- titanium (P6/mmm, no. 191), +1% uniaxial strain along [1-100]: DFT-LDA density of states N(E) averaged over approximately E_F ± 0.2 eV 0.985 states/eV per atom, average Fermi velocity 2.376 10⁵ m/s, ΔE vs. the undeformed cell 0.543 meV/atom, uniaxial normal stress (compression negative) 1.510 GPa
- cubic rhenium(VI) oxide (Pm-3m, no. 221), +1.2% biaxial strain in the (001) plane: DFT (PBEsol) (remark: doubtful) density of states N(E) averaged over approximately E_F ± 0.2 eV 0.222 states/eV per atom
- titanium trialuminide (I4/mmm, no. 139), on the lattice of VAl3: r2SCAN meta-GGA density of states N(E) averaged over approximately E_F ± 0.2 eV 0.401 states/eV per atom, average Fermi velocity 4.917 10⁵ m/s, ħω_p (directional average) 4.520 eV, in-plane Drude plasma frequency 4.632 eV, Drude plasma frequency for light polarized along c 4.288 eV, ρ × λ (directional average) 13.54 10⁻¹⁶ Ω m²
- NiAs-type IrSn: DFT (PBE) density of states N(E) averaged over approximately E_F ± 0.2 eV 0.398 states/eV per atom, average Fermi velocity 7.778 10⁵ m/s